First-principles data

r2SCAN+rVV10 predicts that LiSnBr3 (Cmc21) has a nearest-neighbour bond length d(Li–Br) of 2.48 angstrom and a nearest-neighbour bond length d(Sn–Br) of 2.74 angstrom. DFT-r2SCAN predicts that Au4Ga2Bi3 (C2/m) has a nearest-neighbour bond length d(Au–Ga) of 2.53 angstrom and a nearest-neighbour bond length d(Au–Bi) of 2.84 angstrom. DFT-r2SCAN predicts that Bi2Ni2Sr (I4/mmm) has a nearest-neighbour bond length d(Ni–Bi) of 2.58 angstrom and a nearest-neighbour bond length d(Sr–Bi) of 3.61 angstrom. r2SCAN+rVV10 gives Br6IrK3 (P21/c) a nearest-neighbour bond length d(Ir–Br) of 2.50 angstrom and a nearest-neighbour bond length d(K–Br) of 3.13 angstrom. DFT-r2SCAN predicts that K2Mg3O4 (C2/c) has a nearest-neighbour bond length d(Mg–O) of 1.94 angstrom and a nearest-neighbour bond length d(K–O) of 2.73 angstrom. DFT-r2SCAN predicts that CeNa4S8Y3 (R-3m) has a nearest-neighbour bond length d(Y–S) of 2.76 angstrom, a nearest-neighbour bond length d(Ce–S) of 2.83 angstrom and a nearest-neighbour bond length d(Na–S) of 2.88 angstrom. r2SCAN+U gives CrF6Y (Fm-3m) a nearest-neighbour bond length d(Cr–F) of 1.91 angstrom and a nearest-neighbour bond length d(Y–F) of 2.17 angstrom. DFT-r2SCAN gives Co2Ga3Y (Cmcm) a nearest-neighbour bond length d(Co–Ga) of 2.35 angstrom and a nearest-neighbour bond length d(Y–Ga) of 2.96 angstrom.